Simulation summary

Compound & Space group & Case & Functional & Electron work function [eV] \\
\hline
Ca2AgIn & Pmma & (001) surface, 10.5 Å film & WC & 3.36 \\
Cr3Si4 & I4/mmm & (110) surface, 4.3 Å film & mBEEF & 4.58 \\